First-principles data

[HSE12s] IrScTi (No. 62), (001) surface plane, 7.7-Å-thick slab: near-Fermi-level density of states (DOS, window half-width ≈ 0.2 eV) = 0.694 states/eV per atom
[PBEsol] InNi2Zr2 (No. 65), (110) surface plane, 11.3-Å-thick slab: near-Fermi-level density of states (DOS, window half-width ≈ 0.2 eV) = 0.838 states/eV per atom
[HSE06] CuMg2Ni (No. 225), (110) surface plane, 4.3-Å-thick slab: near-Fermi-level density of states (DOS, window half-width ≈ 0.2 eV) = 0.336 states/eV per atom
[r²SCAN+D3(BJ)-ATM] YScGe2 (Pmc21), (010) surface, 16.7 Å film: near-Fermi-level density of states (DOS, window half-width ≈ 0.2 eV) = 0.584 states/eV per atom